First-principles data

ZB gallium arsenide, Zn–Si defect pair (Zn_{Ga}–Si_{As}), charge -1, spin 1/2, about C3v symmetry, nucleus: Ga with 4 As at 2.45 to 2.46 Å, 6.14 Å from the atom with the most spin, mean of 3 alike by DD-PBE0 on HSE06 geometries (remark: the isotropic part lacks core polarization) -> isotropic hf interaction constant a of ⁶⁹Ga 7.71 MHz, b(⁶⁹Ga) (axial hf term, A∥ = a + 2b) 2.40 MHz